{"compound": "SiO2/Si(110) interface", "system": "Si atom (bonded to 3 O at 1.60 to 1.64 Å and 1 Si at 2.42 Å; 1.2 Å from the defect's centre; 1.8 Å into the amorphous SiO2 from the interface) at an O vacancy (charge 0; 0.6 Å into the amorphous SiO2 from the interface) in a stack", "method": "HSE06 ΔSCF", "remark": "atoms' shifts narrowly missed their lab check; one small model of the interface; the frozen core made Si's shifts 12% too large in test molecules; includes this model's interface dipole", "binding-energy shift of the Si 2p photoemission line from its mean position in the defect-free Si interior [eV]": 2.60}